Formula & System & Method & Remark & Result \\
\hline
surface reaction CoH(PF₃)₄_ads + H_ads → Co(PF₃)₄_ads + H₂_ads on Si-terminated CoSi₂(111) & - & harmonic transition-state theory on r2SCAN+rVV10//rev-vdW-DF2 & the same calculation in rev-vdW-DF2 missed its lab check on barriers; the surface itself rearranges; probably too high; only an estimate, as no saddle converged & log10 of the site-normalized backward rate constant in s⁻¹ at unit coverages, 300 °C 7.9 \\
PtF₂(ad) + H(ad) → PtF(ad) + HF(ad) on PtSi(011) (Si termination, b < a < c) & - & harmonic transition-state theory on optB88-vdW//rev-vdW-DF2 & the same calculation in rev-vdW-DF2 missed its lab check on barriers; only an estimate, as no saddle converged; further bonds break past the saddle & log10 of the site-normalized backward rate constant in s⁻¹ at unit coverages, 300 °C 1.1 \\
CH₃CH₂CH₃* → CH₃CH₂CH₂* + H* on the Si-terminated tetragonal MoSi₂(112) surface & - & harmonic transition-state theory on RPBE//rev-vdW-DF2 & - & log10 of the site-normalized backward rate constant in s⁻¹ at unit coverages, 300 °C -5.5; common logarithm of the reaction probability per molecule striking the surface from the gas at 300 °C -18.1 \\
AlHF₂* → AlF₂* + H* on Mo(110) & - & harmonic transition-state theory on optB88-vdW//rev-vdW-DF2 & the same calculation in rev-vdW-DF2 missed its lab check on barriers & log10 of the site-normalized backward rate constant in s⁻¹ at unit coverages, 300 °C 12.9; common logarithm of the reaction probability per molecule striking the surface from the gas at 300 °C 0.0 \\
reaction RhCp(CO)2* + H* → Rh(CO)2* + CpH* on Rh(211) & - & harmonic transition-state theory on optB88-vdW//rev-vdW-DF2 & the same calculation in rev-vdW-DF2 missed its lab check on barriers; the saddle is only one stage's, and another may be higher; DFT didn't follow the whole path & log10 of the site-normalized backward rate constant in s⁻¹ at unit coverages, 300 °C 6.9 \\
elementary step TiF₂* → TiF* + F* over the silicon-terminated (021) facet of C49-phase TiSi₂ (axis convention a < c < b) & - & harmonic transition-state theory on RPBE//rev-vdW-DF2 & - & log10 of the site-normalized backward rate constant in s⁻¹ at unit coverages, 300 °C 9.0 \\
the reaction TaCl5* + AlI2* → TaCl4* + AlClI2* on Al-terminated Al3Ta(110) & - & harmonic transition-state theory on RPBE//rev-vdW-DF2 & the program warned about an electronic state & log10 of the site-normalized backward rate constant in s⁻¹ at unit coverages, 300 °C -1.0 \\
dissociation of adsorbed CH₃N into adsorbed CH₃ and N on the Si/Ti-terminated Ti₅Si₃(0001) surface & - & harmonic transition-state theory on RPBE//rev-vdW-DF2 & its magnetic state may differ from rev-vdW-DF2's; the program warned about an electronic state & log10 of the site-normalized backward rate constant in s⁻¹ at unit coverages, 300 °C -7.9 \\
breakdown of SiH₃SiH₂SiH₂ already adsorbed on Co/Si-terminated CoSi(100) into SiH₂SiH₂* and SiH₃* & - & harmonic transition-state theory on RPBE//rev-vdW-DF2 & - & log10 of the site-normalized backward rate constant in s⁻¹ at unit coverages, 300 °C 9.9 \\
the reaction cyclo[CCCHCHCH]* → CHCHCHCC* on Si-terminated NbSi2(10-12) & - & harmonic transition-state theory on rev-vdW-DF2 & this method missed its lab check on barriers & log10(k_−1/s⁻¹), reverse step, T = 300 °C -2.7 \\
reaction NH2* + NH* → NH3* + N* on Mo/N-terminated β-Mo2N(001) & - & harmonic transition-state theory on optB88-vdW//rev-vdW-DF2 & the same calculation in rev-vdW-DF2 missed its lab check on barriers; the program warned about an electronic state & log10 of the site-normalized backward rate constant in s⁻¹ at unit coverages, 300 °C 5.3 \\
reaction Ni(acac)* → Ni* + acac* on Al/Ni-terminated NiAl(110) precovered with 6.4 O per nm² & 0.94 nm² cell, acac: acetylacetonate & harmonic transition-state theory on optB88-vdW//rev-vdW-DF2 & the same calculation in rev-vdW-DF2 missed its lab check on clean surfaces' barriers; the saddle has no imaginary mode on a rigid slab; the search may have missed a lower arrangement of the layer & log10 of the site-normalized backward rate constant in s⁻¹ at unit coverages, 300 °C 9.6 \\
SiH₂F₂* → SiHF₂* + H* on Ir(111) & - & harmonic transition-state theory on RPBE//rev-vdW-DF2 & it probably has a faster way to split; no saddle, as the path falls straight to the products; a reactant or product has no intact minimum & log10 of the site-normalized backward rate constant in s⁻¹ at unit coverages, 300 °C 7.6 \\
surface reaction Ta(NH₂)Br₄(a) → Ta(NH₂)Br₃(a) + Br(a) on the N termination of ε-TaN(10-11) & - & harmonic transition-state theory on rev-vdW-DF2 & this method missed its lab check on barriers; no saddle, as the path falls straight to the products; a reactant or product has no intact minimum & log10 of the site-normalized backward rate constant in s⁻¹ at unit coverages, 300 °C -3.3 \\
WO₂I₂* → WO₂I* + I* on the Si-terminated tetragonal WSi₂(112) surface & - & harmonic transition-state theory on RPBE//rev-vdW-DF2 & the saddle is mainly another motion than the bond's breaking & log10 of the site-normalized backward rate constant in s⁻¹ at unit coverages, 300 °C -0.7; common logarithm of the reaction probability per molecule striking the surface from the gas at 300 °C 0.0 \\
BHN(C(CH₃)(NCH₃))(CH₃)* → BN(C(CH₃)(NCH₃))(CH₃)* + H* on the Ru(10-15) surface & - & harmonic transition-state theory on r2SCAN+rVV10//rev-vdW-DF2 & the same calculation in rev-vdW-DF2 missed its lab check on barriers & log10 of the site-normalized backward rate constant in s⁻¹ at unit coverages, 300 °C 7.7 \\
surface reaction SiF₂I₂* → SiFI₂* + F* on the Si-terminated MnP-type RhSi(011) surface (axes b < a < c) & - & harmonic transition-state theory on RPBE//rev-vdW-DF2 & the path may rise further; only an estimate, as no saddle converged; further bonds break past the saddle & log10 of the site-normalized backward rate constant in s⁻¹ at unit coverages, 300 °C -2.1; common logarithm of the reaction probability per molecule striking the surface from the gas at 300 °C -10.5 \\
elementary step RuH₂(PF₃)* + * → RuH₂* + PF₃* on Al-terminated RuAl(100) & - & harmonic transition-state theory on rev-vdW-DF2 & this method missed its lab check on barriers; an adsorbate has partly split & log10 of the site-normalized backward rate constant in s⁻¹ at unit coverages, 300 °C 0.1 \\
opening of the adsorbed cyclo[CCCHCHCH] ring into CCHCHCHC* on Si-terminated TaSi₂(10-12) & - & harmonic transition-state theory on RPBE//rev-vdW-DF2 & - & log10(k_−1/s⁻¹), reverse step, T = 300 °C 5.8 \\
the reaction Zn(C2H5)(acac)* → Zn(C2H5)* + acac* on Cu(111) & acac: acetylacetonate & harmonic transition-state theory on RPBE//rev-vdW-DF2 & - & log10 of the site-normalized backward rate constant in s⁻¹ at unit coverages, 300 °C 10.5; common logarithm of the reaction probability per molecule striking the surface from the gas at 300 °C -12.5 \\
the reaction Al(CH3)3Br* + ScBr2* → Al(CH3)2Br* + Sc(CH3)Br2* on Al/Sc-terminated Al3Sc(111) & - & harmonic transition-state theory on RPBE//rev-vdW-DF2 & the saddle is only one stage's, and another may be higher; DFT didn't follow the whole path & log10 of the site-normalized backward rate constant in s⁻¹ at unit coverages, 300 °C 6.2 \\
dissociation step Si₂H₆(ad) → 2 SiH₃(ad) on the TiSi(210) slab terminated by Si atoms (lattice constants b < c < a) & - & harmonic transition-state theory on rev-vdW-DF2 & this method missed its lab check on barriers & log10 of the site-normalized backward rate constant in s⁻¹ at unit coverages, 300 °C 7.5; common logarithm of the reaction probability per molecule striking the surface from the gas at 300 °C 0.0 \\
surface reaction AlI₂(ads) + CuI(ads) → AlI₃(ads) + Cu(ads) on Al-terminated θ-CuAl₂(001) & - & harmonic transition-state theory on r2SCAN+rVV10//rev-vdW-DF2 & the same calculation in rev-vdW-DF2 missed its lab check on barriers; the surface itself rearranges; the saddle is only one stage's, and another may be higher; DFT didn't follow the whole path & log10 of the site-normalized backward rate constant in s⁻¹ at unit coverages, 300 °C 9.5 \\
the reaction SiF4* → SiF3* + F* on Si-terminated IrSi(011) (axes b < a < c) & - & harmonic transition-state theory on RPBE//rev-vdW-DF2 & - & log10 of the site-normalized backward rate constant in s⁻¹ at unit coverages, 300 °C -4.0; common logarithm of the reaction probability per molecule striking the surface from the gas at 300 °C -12.1 \\
the reaction Ti(CH3)Cl3* + AlH2* → Ti(CH3)Cl2* + AlH2Cl* on Al-terminated γ-TiAl(110) & - & harmonic transition-state theory on optB88-vdW//rev-vdW-DF2 & the same calculation in rev-vdW-DF2 missed its lab check on barriers; a bond is so stretched that an adsorbate may be little more than its pieces & log10 of the site-normalized backward rate constant in s⁻¹ at unit coverages, 300 °C 9.3 \\